First-principles data

[HSE] kesterite Cu2CdGeS4 in I-4: theoretical electronic band gap = 1.7 eV; vs lab value: Cu2CdGeS4 (orthorhombic, Pmn21): band gap 2.05 eV